Computed values

Q: What does r2SCAN give for LuCuSe2 in C2/m?
A: The average distance from the Lu site to its 9 nearest neighbors is 2.978 Å.